Ir2Se3 (Pbcn), +3% biaxial strain in the (001) plane by GGA-PBEsol → average of the two in-plane principal stresses (tension taken as positive) 7.482 GPa
BaSrHf2O6 (#225), under biaxial strain of -0.8% in the (110) plane by GGA-PBEsol → average of the two in-plane principal stresses (tension taken as positive) -2.886 GPa
GaAl3As4 (#38), (100) plane strained biaxially by +2.4%, remaining dimensions unchanged by GGA-PBEsol → average of the two in-plane principal stresses (tension taken as positive) 3.768 GPa
In2Ga3Sb5 (#119), under biaxial strain of +0.8% in the (001) plane by GGA-PBEsol → average of the two in-plane principal stresses (tension taken as positive) 0.529 GPa
calcium zirconate (CaZrO3) (#8), (010) plane strained biaxially by -2.4%, remaining dimensions unchanged by r²SCAN → average of the two in-plane principal stresses (tension taken as positive) -8.135 GPa
ZrCuInBi (#129), under biaxial strain of +2% in the (001) plane by GGA-PBE (remark: doubtful) → average of the two in-plane principal stresses (tension taken as positive) 2.416 GPa
WMoTe4 (#187), (0001) plane strained biaxially by +1.6%, remaining dimensions unchanged by rev-vdW-DF2 → average of the two in-plane principal stresses (tension taken as positive) 2.353 GPa
monoclinic HfO2 (P21/c), -1.5% biaxial strain in the (001) plane by GGA-PBEsol → average of the two in-plane principal stresses (tension taken as positive) -6.625 GPa
GeSi9 (#160), under biaxial strain of -3% in the (0001) plane by LDA → average of the two in-plane principal stresses (tension taken as positive) -7.218 GPa
CoCu3Al3 (Imm2), +2.25% biaxial strain in the (100) plane by GGA-PBEsol (remark: doubtful) → average of the two in-plane principal stresses (tension taken as positive) 5.158 GPa
kesterite Cu2ZnSnSe4 (I-4), -2.25% biaxial strain in the (001) plane by GGA-PBEsol (remark: doubtful) → average of the two in-plane principal stresses (tension taken as positive) -1.731 GPa
Sn2GeTe3 (#164), under biaxial strain of +1% in the (11-20) plane by r²SCAN → average of the two in-plane principal stresses (tension taken as positive) 0.977 GPa
Cu3CoNi2P3 (Amm2), -1.5% biaxial strain in the (010) plane by GGA-PBE (remark: doubtful) → average of the two in-plane principal stresses (tension taken as positive) -2.873 GPa
stannite CZTS, (100) plane strained biaxially by +2.4%, remaining dimensions unchanged by GGA-PBE (remark: doubtful) → average of the two in-plane principal stresses (tension taken as positive) 3.145 GPa
AgCuNiSn (#216), under biaxial strain of +1.5% in the (001) plane by GGA-PBE (remark: doubtful) → average of the two in-plane principal stresses (tension taken as positive) 0.718 GPa
InGa3AlSb5 (#44), under biaxial strain of +2.4% in the (001) plane by GGA-PBE → average of the two in-plane principal stresses (tension taken as positive) 1.519 GPa
Sr2HfTiO6 (Fm-3m), +2% biaxial strain in the (001) plane by GGA-PBEsol → average of the two in-plane principal stresses (tension taken as positive) 7.109 GPa
CuSbPCl (#156), (0001) plane strained biaxially by -2.25%, remaining dimensions unchanged by PBE+D3(BJ) (remark: doubtful) → average of the two in-plane principal stresses (tension taken as positive) -3.211 GPa
copper metavanadate (CuV2O6) (#2), under biaxial strain of +0.75% in the (010) plane by GGA-PBEsol (remark: doubtful) → average of the two in-plane principal stresses (tension taken as positive) 1.412 GPa
AuAgTe4 (#13), (100) plane strained biaxially by -4.5%, remaining dimensions unchanged by GGA-PBEsol → average of the two in-plane principal stresses (tension taken as positive) -3.479 GPa
NdPd2Si2 (#139), under biaxial strain of +1.6% in the (001) plane by GGA-PBEsol → average of the two in-plane principal stresses (tension taken as positive) 2.333 GPa
Mg2Ge2N3Cl3 (#146), (10-10) plane strained biaxially by +3.6%, remaining dimensions unchanged by GGA-PBEsol → average of the two in-plane principal stresses (tension taken as positive) 5.398 GPa
T2-phase sodium niobate, (110) plane strained biaxially by +2%, remaining dimensions unchanged by GGA-PBE → average of the two in-plane principal stresses (tension taken as positive) 7.558 GPa
cadmium metastannate (CdSnO3) (#155), (11-20) plane strained biaxially by +1.6%, remaining dimensions unchanged by GGA-PBEsol → average of the two in-plane principal stresses (tension taken as positive) 4.810 GPa